the aqueous oxidation of the Si-H bond of SiH2(GeH3)-H (a cluster model of SiGe) by H2O2 with F⁻, 3 further explicit waters, etchant at 1 mol/L, its parts already together, multistep oxidation by PBE0-D3(BJ)/SMD//B3LYP-D4 (remark: this method missed its lab check) → free energy of the pre-reaction complex with respect to the isolated reactants at 25 °C 24.1 kJ/mol, Gibbs activation energy ΔG‡ of TS1 measured from the separate reactants (2 H transfers with formation of the Si-O bond, 25 °C) 72.3 kJ/mol, ΔG of the adduct intermediate with respect to the separate reactants at 25 °C 68.4 kJ/mol, ΔG(TS2) vs. separated reactants (O–H formation, Si–H and O–O scission, H transfer, 25 °C) 110.5 kJ/mol, G(product complex) − G(separated reactants) at 25 °C -393.0 kJ/mol
GaN, gallium-site manganese neighboring gallium-site silicon, charge +1, spin 2, about Cs symmetry, nucleus: Ga with 4 N at 1.93 to 1.95 Å, 3.23 Å from the atom with the most spin, mean of 2 alike by r2SCAN on HSE06 geometries (remark: the isotropic part lacks core polarization; in a test radical the isotropic part was over 25% off the all-electron value) → gallium-69 contact hyperfine constant 17.3 MHz, ⁶⁹Ga anisotropic hyperfine parameter b (A∥ = a + 2b) 1.11 MHz